First-principles data

formula & space group & case & method & remark & result \\
\hline
Na$_{2}$Li$_{2}$ScNbN$_{4}$ & Pm & - & PW91 & doubtful & directional harmonic mean hole mass ⟨1/m$_{h}$*⟩⁻¹ 0.744 m_0 \\
LuAlGa2O6 & Cm & - & HSE06@PBE & - & calculated bandgap energy 4.52 eV \\
Ru$_{3}$RhAl$_{4}$ & Im$\bar{3}$m & neutral vacant Al site (VAl), 32-site supercell, all Δμ = 0 relative to the elemental phases & rSCAN & doubtful & defect formation energy 4.53 eV \\
HfZrCN & R3m & neutral vacant C site (VC), 28-atom host supercell & GGA-PBEsol & - & mean density of states in a window of roughly ±0.4 eV centred on E$_{F}$ 0.260 states/eV per atom \\